When the reaction Si-O + HCl → Si-Cl + H-O of one molecule with one Si-O bond in Si₂₂C₂₂O₃₃H₆₆ model of organosilicate glass (SiCOH) with a methyl-to-silicon ratio of 1 (mean from a sample of 3 typical bonds) is calculated with PBE0-D3(BJ) on r2SCAN+rVV10 geometries (remark: the same calculation in r2SCAN+rVV10 missed its lab check on reaction energies; the glass is a bond-switching model), the ΔE_rxn (vs. free molecule + empty glass, negative = favourable) is 0.27 eV.
When the second transition state in the aqueous cleavage of the Si-C bond of Si(OH)3-CH2SiH3 (a cluster model of SiC or SiCO) by water (helped by ethylenediamine) (3 further explicit waters, etchant at 1 mol/L, associative path; at this point: Si-C breaks and H transfer) is calculated with B3LYP-D4/C-PCM, the internuclear distance of the scissile Si–C bond to the leaving group is 2.826 Å and the imag. freq. (abs. value) is 185 cm^-1.
When the gas-phase reaction Sn(tBu)(NMe2)3 + NH3 → Sn(NH2)(NMe2)3 + isobutane is calculated with r2SCAN-D4//PBE0-D3(BJ) (remark: not checked against measurements), the enthalpy of reaction at 298 K is -29.6 kJ/mol.
We ran ωB97M-V/SMD//B3LYP-D4 with no outer waters on [FeCl₄]2− in water (tetrahedral, quintet) and found that its Fe IAO atomic charge is 1.23 e, its average net charge per Cl ligand from IAO population analysis is -0.81 e and its Fe spin population is 3.73.